DFT results

r2SCAN+rVV10 predicts that the reaction Hf(NMe2)4 → HfC8H24N4(H)* (in which the surface's O-H bond parts, with what it took from the surface in brackets; Hf(NMe2)4 = tetrakis(dimethylamido)hafnium) at a full inhibitor layer of 1,2-ethanedithiol (bound by ethanedithiol + OH* → C2H5S2* + H2O; 3.3 per nm²) on a-HfO₂ with a surface OH coverage of 6.7 per nm² (1.19 nm² supercell) (remark: one patch of a glass that a learned potential made) has a TS bond length of the reacting N–H pair of 1.41 Å and a TS bond length of the reacting O–H pair of 1.18 Å.